Relaxed structures from a DFT study of interstitial H in amorphous In-W-Zn oxide (In:W:Zn = 3:1:2)

They can include metastable forms and reference structures, such as a clean host or a free molecule. Learned potentials proposed many of the starting structures, and made any amorphous part.

A periodic cell (HIn30O95W10Zn20, charge -1), relaxed in r2SCAN:
156
Lattice="12.8307 0 0 0 12.8307 0 0 0 12.8307" pbc="T T T"
W 7.74 9.383 0.023
O 10.978 2.707 0.09
O 0.832 2.743 0.237
In 10.742 11.471 0.214
O 12.284 0.265 0.282
O 4.446 2.818 0.376
In 8.915 3.257 0.387
In 7.103 6.31 0.631
O 9.437 9.274 0.575
O 7.426 11.105 0.594
O 3.433 8.798 0.654
In 4.107 4.854 1.024
O 11.722 8.269 0.988
W 0.829 4.762 1.099
W 12.202 1.843 1.192
In 2.712 1.788 1.319
O 6.818 8.531 1.412
O 1.405 11.136 1.359
O 7.702 1.844 1.457
Zn 5.769 1.977 1.62
O 8.966 6.828 1.626
In 0.843 9.091 1.613
O 6.241 4.791 1.99
In 8.541 12.755 1.962
W 10.296 7.861 2.134
O 10.294 11.63 2.145
O 2.385 3.752 2.15
O 0.915 6.166 2.191
O 12.524 3.7 2.276
O 0.955 1.207 2.385
O 9.448 3.87 2.382
Zn 4.061 8.223 2.406
O 4.196 1.138 2.626
O 11.12 1.522 2.555
O 4.059 6.273 2.622
O 2.144 8.472 3.141
Zn 6.817 9.781 3.066
O 7.254 11.626 3.13
In 0.811 12.061 3.14
O 11.153 6.713 3.229
Zn 10.971 4.603 3.268
O 9.682 9.033 3.289
O 12.582 9.964 3.267
O 6.124 2.312 3.613
In 8.248 2.712 3.636
O 4.921 9.448 3.584
Zn 1.536 3.053 3.8
W 6.051 5.28 3.77
Zn 10.827 10.775 3.802
In 2.289 6.519 3.945
O 8.971 0.728 3.984
O 6.37 7.005 4.012
Zn 4.013 10.948 4.361
O 7.515 4.603 4.465
O 2.17 11.211 4.469
O 12.123 12.402 4.527
W 4.711 1.397 4.559
In 11.093 1.432 4.702
O 4.752 4.542 4.726
In 1.085 9.425 4.823
O 5.053 12.507 4.807
O 2.933 1.752 4.943
O 1.98 4.712 4.895
O 0.123 2.518 5.049
In 8.029 11.858 5.027
O 7.221 9.689 5.056
O 11.449 5.021 5.156
Zn 11.603 6.998 5.21
O 9.562 2.892 5.343
O 0.736 7.397 5.442
In 5.5 8.379 5.415
O 9.888 10.855 5.514
O 3.741 7.175 5.594
O 5.48 1.966 6.079
In 0.358 4.536 6.232
In 8.81 9.079 6.248
Zn 1.394 1.644 6.303
In 3.628 5.25 6.439
O 10.533 8.011 6.386
O 4.452 10.058 6.364
Zn 10.142 4.415 6.539
O 0.22 10.013 6.578
In 11.999 11.811 6.586
O 10.849 0.77 6.737
O 7.003 7.621 6.797
O 8.027 12.712 6.893
In 8.864 1.75 6.996
O 8.549 5.297 7.143
Zn 1.439 7.52 7.375
O 0.623 0.35 7.544
O 3.563 3.438 7.457
O 5.76 5.186 7.515
O 1.796 5.629 7.519
Zn 11.651 9.051 7.582
O 0.671 3.046 7.671
O 11.526 5.488 7.753
In 5.53 3.064 7.896
W 7.277 6.219 7.973
O 8.182 9.984 8.042
O 10.169 3.044 8.087
W 3.86 10.151 8.058
O 2.632 8.876 8.194
O 7.454 2.513 8.343
O 11.093 10.788 8.303
O 3.223 11.777 8.32
In 11.879 1.809 8.441
In 9.155 11.766 8.448
O 12.653 7.724 8.677
Zn 1.906 0.184 8.988
In 2.146 3.855 8.961
O 8.587 7.325 8.978
O 5.246 9.906 9.146
O 6.03 7.112 9.294
Zn 8.924 3.676 9.447
W 11.858 6.181 9.36
O 10.748 0.295 9.502
In 7.178 8.907 9.506
O 7.511 5.076 9.682
O 8.084 0.071 9.846
O 2.559 1.896 9.872
Zn 11.913 11.596 9.914
O 0.404 5.245 9.96
O 5.379 3.148 10.078
O 3.308 5.141 10.12
Zn 7.033 1.885 10.238
O 10.501 4.949 10.165
O 12.48 2.482 10.351
In 5.373 5.375 10.404
O 0.776 12.378 10.476
O 10.979 7.324 10.691
In 8.982 6.325 10.84
O 3.994 7.896 10.824
Zn 9.701 0.983 10.905
O 7.993 10.131 11.045
O 8.7 2.606 11.147
In 2.077 6.572 11.073
Zn 1.044 1.569 11.245
O 3.168 10.674 11.218
In 4.17 1.844 11.273
Zn 11.702 3.858 11.371
O 11.366 10.522 11.426
O 5.904 0.755 11.497
In 7.321 12.13 11.573
O 7.678 7.731 11.843
H 1.31 8.549 11.837
Zn 11.768 8.679 11.78
W 4.073 9.276 11.882
O 5.757 9.753 12.078
In 1.539 11.61 12.222
O 0.823 9.299 12.285
O 2.592 0.701 12.361
O 8.439 5.107 12.456
O 5.34 5.838 12.453
O 9.207 12.827 12.57
O 12.398 5.147 12.729
O 2.287 5.133 12.815

A periodic cell (HIn30O95W10Zn20, charge -1), relaxed in HSE06:
156
Lattice="12.8307 0 0 0 12.8307 0 0 0 12.8307" pbc="T T T"
W 7.726 9.367 0.03
O 10.98 2.707 0.108
O 0.834 2.737 0.243
In 10.739 11.502 0.209
O 12.271 0.284 0.294
O 4.456 2.815 0.376
In 8.918 3.243 0.387
In 7.118 6.28 0.613
O 9.415 9.258 0.576
O 7.419 11.092 0.577
O 3.421 8.774 0.652
In 4.118 4.854 1.018
O 11.71 8.272 1.001
W 0.851 4.745 1.098
W 12.206 1.853 1.201
In 2.724 1.787 1.324
O 7.701 1.835 1.448
O 6.82 8.535 1.415
O 1.393 11.15 1.353
Zn 5.771 1.983 1.643
O 8.951 6.828 1.631
In 0.824 9.117 1.611
O 6.229 4.805 1.991
In 8.526 12.752 1.959
O 2.392 3.736 2.142
W 10.281 7.854 2.125
O 10.274 11.636 2.127
O 0.926 6.125 2.199
O 12.536 3.691 2.27
O 0.968 1.197 2.372
O 9.448 3.844 2.384
Zn 4.04 8.216 2.414
O 4.199 1.159 2.639
O 11.154 1.524 2.57
O 4.057 6.258 2.629
O 2.109 8.459 3.125
Zn 6.801 9.79 3.079
O 7.258 11.633 3.139
In 0.813 12.07 3.14
O 11.133 6.709 3.218
Zn 10.976 4.606 3.256
O 9.692 9.023 3.275
O 12.584 9.992 3.257
O 6.14 2.287 3.64
In 8.254 2.707 3.641
O 4.908 9.436 3.594
Zn 1.54 3.057 3.801
W 6.042 5.29 3.766
Zn 10.828 10.795 3.79
In 2.281 6.524 3.946
O 8.98 0.733 3.968
O 6.365 7 4.025
O 7.503 4.606 4.434
Zn 4.008 10.944 4.369
O 2.161 11.193 4.444
O 12.135 12.412 4.536
W 4.711 1.402 4.57
In 11.097 1.433 4.709
O 4.765 4.542 4.73
In 1.064 9.431 4.807
O 5.029 12.519 4.808
O 2.941 1.761 4.941
O 1.973 4.724 4.893
In 8.05 11.869 5.016
O 0.123 2.523 5.053
O 7.212 9.681 5.064
O 11.455 5.021 5.166
Zn 11.593 6.998 5.208
O 9.554 2.878 5.351
O 0.733 7.418 5.435
In 5.499 8.374 5.418
O 9.869 10.854 5.489
O 3.748 7.16 5.583
O 5.454 1.956 6.095
In 0.359 4.532 6.229
In 8.806 9.092 6.235
Zn 1.392 1.655 6.306
In 3.618 5.247 6.423
O 10.523 8.036 6.367
O 4.448 10.05 6.365
Zn 10.128 4.419 6.537
O 0.214 10.034 6.555
In 12.039 11.841 6.598
O 10.874 0.783 6.737
O 6.979 7.619 6.82
O 8.067 12.715 6.879
In 8.882 1.75 7.008
O 8.531 5.314 7.144
Zn 1.428 7.515 7.377
O 3.577 3.461 7.462
O 5.766 5.186 7.538
O 1.793 5.624 7.5
O 0.641 0.364 7.558
Zn 11.647 9.071 7.562
O 0.674 3.06 7.676
O 11.501 5.503 7.765
In 5.537 3.074 7.896
W 7.271 6.223 7.985
O 8.208 9.977 8.039
O 10.168 3.043 8.089
W 3.865 10.147 8.052
O 2.64 8.884 8.184
O 7.449 2.497 8.333
O 11.107 10.817 8.289
O 3.234 11.764 8.325
In 9.17 11.76 8.431
In 11.884 1.826 8.45
O 12.636 7.727 8.668
Zn 1.922 0.183 9.006
In 2.16 3.859 8.953
O 8.576 7.32 8.988
O 5.252 9.898 9.12
O 6.038 7.106 9.312
W 11.848 6.192 9.356
O 10.763 0.311 9.496
Zn 8.923 3.676 9.456
In 7.182 8.907 9.483
O 7.512 5.077 9.683
O 8.107 0.034 9.841
O 2.572 1.907 9.886
O 0.387 5.259 9.938
Zn 11.913 11.61 9.93
O 5.376 3.148 10.07
O 3.3 5.144 10.117
Zn 7.035 1.863 10.219
O 10.502 4.961 10.174
O 12.489 2.492 10.348
In 5.364 5.369 10.396
O 0.792 12.38 10.501
O 10.974 7.325 10.682
In 8.978 6.32 10.838
O 3.989 7.912 10.821
Zn 9.69 0.971 10.896
O 7.946 10.104 11.047
O 8.691 2.593 11.147
In 2.065 6.571 11.074
Zn 1.052 1.579 11.246
In 4.187 1.845 11.276
O 3.184 10.676 11.251
O 5.894 0.714 11.429
Zn 11.707 3.863 11.372
O 11.349 10.534 11.438
In 7.326 12.112 11.561
Zn 11.754 8.687 11.782
O 7.692 7.714 11.867
H 1.299 8.562 11.864
W 4.065 9.263 11.897
O 5.742 9.713 12.112
In 1.576 11.63 12.233
O 0.811 9.304 12.298
O 2.617 0.711 12.372
O 5.36 5.807 12.444
O 8.467 5.093 12.459
O 9.192 12.821 12.565
O 12.429 5.14 12.738
O 2.303 5.123 12.826

A periodic cell (HIn30O95W10Zn20, charge -1), relaxed in r2SCAN:
156
Lattice="12.8307 0 0 0 12.8307 0 0 0 12.8307" pbc="T T T"
O 12.266 0.292 0.041
W 7.348 9.268 0.072
In 10.688 10.913 0.058
O 2.297 5.193 0.196
O 0.863 2.767 0.25
O 4.493 2.778 0.445
In 9 3.27 0.418
O 6.623 10.889 0.498
In 7.045 6.205 0.585
O 3.467 8.727 0.577
O 8.921 9.356 0.92
O 11.34 8.261 1.035
O 1.026 10.797 1.049
W 12.238 1.748 1.06
In 4.141 4.785 1.083
O 6.317 8.266 1.242
W 0.765 4.737 1.275
In 2.727 1.734 1.385
O 7.823 1.851 1.528
In 0.729 8.702 1.567
Zn 5.875 1.927 1.676
O 8.672 6.816 1.841
In 9.056 0.051 2.024
O 6.215 4.735 2.022
O 10.697 11.536 2.071
O 0.878 1.006 2.197
O 2.368 3.708 2.212
O 12.477 3.665 2.315
O 0.825 6.167 2.347
W 10.034 7.856 2.26
Zn 4.271 8.174 2.276
O 11.044 1.448 2.375
O 9.516 3.884 2.409
O 4.261 1.167 2.653
O 4.12 6.239 2.667
In 0.445 11.82 2.822
O 7.653 11.691 3.035
O 2.22 8.459 3.092
Zn 6.688 10.138 3.147
O 12.505 9.711 3.244
O 10.986 6.711 3.292
Zn 10.959 4.649 3.363
O 9.535 9.019 3.498
O 4.93 9.515 3.504
O 6.214 2.218 3.731
In 8.301 2.766 3.673
W 6.047 5.339 3.786
Zn 10.771 10.641 3.814
Zn 1.74 3.124 3.942
In 2.382 6.592 3.999
O 6.354 7.065 4.045
O 9.124 0.806 4.066
O 2.026 11.251 4.149
Zn 3.853 10.981 4.184
O 7.537 4.659 4.426
O 12.081 12.402 4.456
W 4.767 1.347 4.601
In 11.185 1.504 4.633
O 5.058 12.43 4.733
O 4.816 4.57 4.803
In 1.1 9.452 4.751
O 2.984 1.773 4.94
O 0.194 2.554 4.963
O 2.074 4.793 4.973
In 8.154 11.935 5.045
O 7.145 9.862 5.143
O 11.501 5.09 5.219
Zn 11.582 7.083 5.212
O 9.63 2.985 5.373
O 0.738 7.437 5.449
In 5.492 8.469 5.407
O 9.92 10.855 5.574
O 3.775 7.221 5.66
O 5.437 1.837 6.193
O 4.219 10.104 6.162
Zn 1.387 1.653 6.258
In 0.413 4.661 6.264
In 8.736 9.107 6.285
O 10.481 8.047 6.418
In 3.683 5.306 6.539
O 0.197 10.099 6.485
In 12.007 11.904 6.525
Zn 10.194 4.491 6.617
O 10.954 0.899 6.727
O 6.959 7.647 6.816
O 8.115 12.769 6.923
In 8.974 1.808 7.025
O 8.556 5.356 7.147
Zn 1.422 7.584 7.352
O 0.676 0.387 7.531
Zn 11.605 9.193 7.493
O 0.724 3.09 7.582
O 3.581 3.517 7.568
O 5.781 5.172 7.573
O 1.815 5.709 7.596
O 11.585 5.558 7.83
In 5.548 3.042 7.944
W 3.757 10.238 7.894
W 7.286 6.248 8.007
O 2.443 9.072 8.138
O 8.14 9.977 8.12
O 10.224 3.112 8.165
O 11.092 10.922 8.298
O 3.289 11.901 8.255
O 7.493 2.488 8.371
In 11.972 1.905 8.485
In 9.129 11.746 8.489
O 12.63 7.905 8.613
Zn 2.026 0.346 8.934
O 5.161 9.835 8.885
In 2.071 3.88 9.042
O 8.51 7.378 9.007
O 5.95 7.076 9.346
W 11.844 6.416 9.382
Zn 8.967 3.681 9.538
In 7.053 8.919 9.582
O 10.932 0.445 9.658
O 7.566 5.086 9.694
Zn 12.087 11.71 9.828
O 2.717 1.954 9.878
O 8.21 0.006 9.978
O 5.431 3.179 10.118
O 0.453 5.705 10.135
H 0.806 9.726 10.082
Zn 7.121 1.838 10.241
O 0.06 2.932 10.194
O 10.573 5.065 10.228
O 3.179 5.125 10.32
In 5.309 5.327 10.386
O 0.845 12.736 10.422
O 10.911 7.534 10.601
O 3.16 7.969 10.615
O 0.205 10.152 10.715
In 8.989 6.349 10.856
Zn 9.763 0.876 11.08
Zn 1.164 1.734 11.238
O 8.76 2.546 11.197
O 7.857 10.105 11.166
In 4.24 1.853 11.333
O 3.185 10.774 11.339
Zn 11.766 3.945 11.362
In 1.954 6.453 11.429
O 5.971 0.769 11.467
O 5.587 9.125 11.538
W 3.834 9.162 11.738
In 7.33 12.111 11.72
Zn 11.975 8.746 11.77
O 7.723 7.665 11.878
In 1.423 11.717 12.113
O 2.639 0.71 12.408
O 5.259 5.796 12.427
O 0.858 7.954 12.433
O 8.505 5.101 12.485
O 9.189 12.587 12.704
O 11.042 2.734 12.795
O 12.467 5.171 12.801

A periodic cell (HIn30O95W10Zn20, charge -1), relaxed in HSE06:
156
Lattice="12.8307 0 0 0 12.8307 0 0 0 12.8307" pbc="T T T"
W 7.394 9.294 0.042
O 12.294 0.306 0.094
In 10.704 10.978 0.072
O 2.31 5.224 0.211
O 0.877 2.765 0.258
O 4.51 2.796 0.436
In 9 3.259 0.408
O 6.738 10.945 0.407
In 7.055 6.22 0.594
O 3.465 8.736 0.618
O 8.98 9.349 0.839
W 12.243 1.764 1.089
In 4.146 4.805 1.088
O 11.381 8.268 1.062
O 1.108 10.866 1.089
W 0.791 4.722 1.279
O 6.421 8.397 1.328
In 2.747 1.754 1.375
O 7.796 1.843 1.494
In 0.726 8.794 1.549
Zn 5.857 1.948 1.702
O 8.7 6.826 1.798
O 6.198 4.764 2.024
In 8.866 12.807 1.968
O 10.524 11.558 2.056
O 0.928 1.031 2.22
O 2.378 3.709 2.204
W 10.055 7.855 2.239
O 12.489 3.653 2.305
O 11.112 1.445 2.417
O 9.507 3.847 2.404
O 0.828 6.105 2.381
Zn 4.155 8.186 2.358
O 4.249 1.196 2.674
O 4.099 6.235 2.694
In 0.589 11.875 2.896
O 7.497 11.634 3.025
O 2.15 8.431 3.094
Zn 6.743 9.917 3.086
O 12.531 9.817 3.219
Zn 10.959 4.638 3.342
O 10.968 6.71 3.293
O 9.548 9.028 3.439
O 4.906 9.469 3.564
O 6.214 2.21 3.743
In 8.3 2.729 3.66
W 6.035 5.32 3.795
Zn 10.783 10.718 3.792
Zn 1.692 3.106 3.925
O 9.084 0.76 3.993
In 2.346 6.574 4.014
O 6.363 7.028 4.076
O 2.077 11.21 4.223
Zn 3.918 10.968 4.258
O 7.515 4.621 4.405
O 12.103 12.391 4.464
W 4.752 1.375 4.617
In 11.151 1.46 4.634
O 4.805 4.559 4.805
In 1.062 9.447 4.752
O 5.038 12.475 4.784
O 2.97 1.783 4.94
O 0.156 2.53 4.967
O 2.041 4.777 4.975
In 8.104 11.896 4.984
O 7.149 9.766 5.09
O 11.49 5.071 5.226
Zn 11.564 7.061 5.222
O 9.604 2.923 5.365
O 0.72 7.45 5.447
In 5.485 8.42 5.431
O 9.862 10.845 5.538
O 3.755 7.19 5.657
Zn 1.376 1.658 6.25
O 5.396 1.889 6.195
In 8.725 9.074 6.233
O 4.302 10.082 6.244
In 0.395 4.645 6.268
O 10.47 8.059 6.403
In 3.648 5.287 6.527
O 0.172 10.108 6.478
In 12.053 11.932 6.549
Zn 10.171 4.46 6.593
O 10.946 0.879 6.735
O 8.089 12.76 6.847
O 6.927 7.626 6.869
In 8.961 1.78 7.033
O 8.546 5.372 7.102
Zn 1.395 7.576 7.361
O 0.697 0.393 7.542
Zn 11.571 9.223 7.485
O 0.724 3.091 7.578
O 3.579 3.55 7.607
O 5.789 5.168 7.559
O 1.783 5.699 7.584
O 11.555 5.561 7.858
W 3.777 10.214 7.945
In 5.54 3.067 7.961
W 7.29 6.203 8.016
O 8.101 9.94 8.049
O 10.222 3.096 8.14
O 2.458 9.058 8.139
O 7.474 2.475 8.343
O 11.071 10.97 8.292
O 3.298 11.869 8.277
In 9.086 11.688 8.368
In 11.989 1.935 8.484
O 12.588 7.917 8.599
Zn 2.053 0.349 8.95
O 8.504 7.361 9.017
O 5.143 9.819 8.978
In 2.056 3.881 9.061
W 11.819 6.44 9.384
O 5.952 7.038 9.374
Zn 9.027 3.688 9.549
In 7.053 8.88 9.529
O 11.074 0.54 9.733
O 7.606 5.069 9.654
O 2.746 1.963 9.886
Zn 12.095 11.741 9.854
O 8.309 12.823 9.882
O 5.427 3.236 10.13
O 0.431 5.775 10.144
H 0.807 9.752 10.064
Zn 7.143 1.867 10.205
O 0.126 2.994 10.184
O 10.575 5.072 10.259
O 3.135 5.15 10.333
In 5.246 5.356 10.413
O 0.9 12.738 10.457
O 10.892 7.541 10.601
O 3.182 7.963 10.675
O 0.207 10.171 10.694
In 8.97 6.34 10.861
Zn 9.786 0.878 11.054
O 7.838 10.067 11.082
Zn 1.182 1.746 11.236
O 8.766 2.541 11.185
O 5.971 0.721 11.292
In 4.274 1.857 11.324
Zn 11.803 3.954 11.377
O 3.21 10.763 11.387
In 1.925 6.476 11.454
O 5.588 9.108 11.632
In 7.359 12.091 11.57
Zn 11.974 8.784 11.754
W 3.846 9.157 11.791
O 7.719 7.655 11.904
In 1.478 11.753 12.141
O 2.696 0.728 12.418
O 0.859 7.996 12.447
O 8.474 5.08 12.479
O 5.267 5.824 12.451
O 9.16 12.588 12.642
O 11.052 2.733 12.817
O 12.503 5.177 12.815
